Calculations on the reaction O-H* + Ir(MeCp)(chd) → O-Ir(MeCp)(chd·H)* (Ir(MeCp)(chd) = (1,3-cyclohexadiene)(methylcyclopentadienyl)iridium) on methylated amorphous SiO2 (a model of SiOCH), with 2.8 Si-CH3 and 1.4 OH per nm² (1.45 nm² cell) with optB88-vdW//r2SCAN+rVV10 (remark: not checked against measurements; one patch of a glass that a learned potential made; the slab may have a lower form) yield an E(adsorbed products) − E(separated reactants) of -0.84 eV.

With r2SCAN+rVV10, we obtain for the reaction O-H* + HfCl4 → O-HfCl3* + HCl at a full inhibitor layer of p-toluidine (bound by toluidine + OH* → C7H8N* + H2O; 4.2 per nm²) on amorphous HfO2 with 6.7 OH per nm² (1.19 nm² cell) (remark: not checked against measurements; one patch of a glass that a learned potential made; other bonds change too) an E(adsorbed products) − E(separated reactants) of 0.33 eV and a net reaction energy with reactants and products at infinite separation of 0.72 eV.